Simulation summary

Crystal	System	Method	Cell volume per atom [Å³ per atom]
chalcopyrite zinc tin antimonide	[100] axis strained uniaxially by -1.5%	r2SCAN+SOC	31.4